We ran r2SCAN shifted to the HSE06 gap on AgMg2Nb2O8 in P-1 and found that its calculated absorption edge offset above E_g is 0.04 eV, its absorption threshold for vertical transitions at α = 10 μm⁻¹ is 2.25 eV, its optical absorption coefficient for vertical transitions at a wavelength of 589 nm is 0.00 per μm and its theoretical maximum power conversion efficiency of a 0.5 μm thick solar cell from direct absorption is 17.9 %.